At the HSE level, interstitial Ti in monoclinic HfO2 (space group P21/c) (charge -1, spin 1/2, about C1 symmetry, nucleus: Hf with 7 O at 2.03 to 2.27 Å, 5.09 Å from the atom with the most spin) (remark: hardly checked against measurements for such a metal; the orbital term is left out, and may be large; the isotropic part lacks core polarization) shows an A_iso(¹⁷⁷Hf) of 8.45 MHz and a dipolar ¹⁷⁷Hf hyperfine coupling constant T (A∥ = a_iso + 2T) of -0.23 MHz.